formula & symmetry & functional & mean atomic volume [Å³ per atom] \\
\hline
TiCuPS5 & P-1 & r2SCAN+rVV10 & 20.8 \\
Al2Y5 & Ibam & r2SCAN & 28.1 \\
ZnAuSc & Immm & r2SCAN & 17.8 \\
CoSc4 & I4/m & r2SCAN & 21.2 \\
IrO3 & P6322 & r2SCAN & 10.5 \\
Rh2MgSi & P4/mmm & r2SCAN & 13.6 \\
Pt3MnCa2Si4 & P-4m2 & r2SCAN & 17.3 \\
Al9Ag2Ca3 & Immm & r2SCAN & 20.0 \\